DFT results

* MgTlF3 (#166): DFT (r2SCAN) magnetic moment 0.00 μB/atom
* MgB7 (#65): hybrid DFT (HSE06) computed least direct gap 1.46 eV
* Al14Zr4Ba4Te (#10): DFT (r2SCAN) formation energy -0.52 eV/atom
* Ga3Ir4Mn(110) slab (#229): DFT (r2SCAN) surface energy 1.77 J/m2
* Sn4Pt5Zr4(210) slab (#215): DFT (r2SCAN) (remark: perhaps lowered by a distortion) surface energy 1.59 J/m2
* LiCs2SbBr6 (#225): r2SCAN+rVV10 volume 33.2 Å³/atom
* SnZnNi6N2 (#123): DFT (r2SCAN) shear modulus 69 GPa, Young's modulus 186 GPa
* Sn3Pt4Sb (#194): DFT (r2SCAN) formation energy -0.56 eV/atom
* LaHoSiO4Te (Pbcm): DFT (r2SCAN) density 6.86 g/cm³, energy above competing phases 53 meV/atom
* SnSr3S4 (#217): DFT (r2SCAN) density 3.91 g/cm³, energy above competing phases 47 meV/atom, cohesive energy 4.47 eV/atom
* Li2BaSrP2 (Pnnm), (010) surface, slab: large: the study of adsorption in HSE06+D4 (starting from r2SCAN's structures) adsorption energy of CO by HSE06+D4 -0.71 eV
* AlGaSeS (#186): DFT (r2SCAN) volume 24.1 Å³/atom
* CaHg2O2 (Cmc21): DFT (r2SCAN) volume 18.8 Å³/atom
* elpasolite AlKCs2F6: DFT (r2SCAN) computed least direct gap 7.96 eV
* PuO6S (#14): hybrid DFT (HSE06) computed least direct gap 3.04 eV
* Nb11LuO29 (#1): hybrid DFT (HSE06) formation energy -2.81 eV/atom
* B6AsP5 (#21): r2SCAN, harmonic lowest optical phonon at Γ (negative if imaginary) by r2SCAN 230 cm⁻¹, highest phonon at Γ without the LO shift by r2SCAN 808 cm⁻¹, lowest phonon among the waves that double the cell (negative if imaginary) by r2SCAN 149 cm⁻¹, most imaginary phonon (negative, or 0 if there is none) by r2SCAN 0 cm⁻¹, top of the phonon spectrum by r2SCAN 813 cm⁻¹, mean phonon frequency by r2SCAN 532 cm⁻¹
* Y2Se3 (Fddd): DFT (r2SCAN) bulk modulus 44 GPa
* AlMgCuO3 (#160): DFT (r2SCAN) computed least direct gap 2.72 eV
* Hf10Ta2Be4HgSi8Te4 (P2/m): r2SCAN+rVV10 magnetic moment 0.00 μB/atom
* Be3Po2Te (#36): hybrid DFT (HSE06) computed band gap 2.55 eV
* Ce6TaN8 (Fm-3m): DFT (r2SCAN) magnetic moment 0.28 μB/atom
* MgTa4C5 (I4/m): DFT (r2SCAN) bulk modulus 295 GPa
* PbSiO4 (I41/amd), (112) surface: DFT (r2SCAN) surface energy 0.91 J/m2
* Zr4HgSr23O32 (#38): PBE0 magnetic moment 0.00 μB/atom
* PtGaSe (P21/c): DFT (r2SCAN) magnetic moment 0.00 μB/atom
* Al2Y6N (#225): DFT (r2SCAN) magnetic moment 0.00 μB/atom
* WLaO4Cl (#14): DFT (r2SCAN) density 6.20 g/cm³, energy above competing phases -21 meV/atom, cohesive energy 6.40 eV/atom
* La2CuO6 (#2): r2SCAN+U+rVV10 magnetic moment 0.00 μB/atom
* Tl2TeO3 (P-3): hybrid DFT (HSE06) computed band gap 2.74 eV
* NaScSi2O6 (C2/c): DFT (PBEsol) bulk modulus 104 GPa
* Bi3SbTeSe3S4 (Cm): vdW-DF-cx density 6.58 g/cm³